[PBE] InGaPSb (space group P3m1, No. 156), (0001) in-plane biaxial strain of -1%: density of electronic states g(E) within roughly 0.2 eV on either side of the Fermi level = 0.165 states/eV per atom, mean Fermi speed = 3.291 10⁵ m/s, energy relative to the unstrained structure = 1.731 meV/atom, average in-plane stress (tensile positive) = -0.977 GPa
[PW91] Ba2AsSbS6 (space group Fm-3m, No. 225): density of electronic states g(E) within roughly 0.2 eV on either side of the Fermi level = 0.448 states/eV per atom